First-principles data

Calculations on gaseous Pt(OH)(dmap) (name: (1-dimethylamino-2-propoxo)(hydroxo)platinum) with PBE0-D3(BJ)//ωB97X-D3(BJ) yield an E(triplet) − E(singlet) of 0.36 eV. Calculations on gaseous Ru(CO)(tBu-dad) (name: carbonyl(1,4-di-tert-butyl-1,4-diazabutadiene)ruthenium) with ωB97M-V//ωB97X-D3(BJ) (remark: a ground state's spin is unsure) yield an E(triplet) − E(singlet) of 0.08 eV.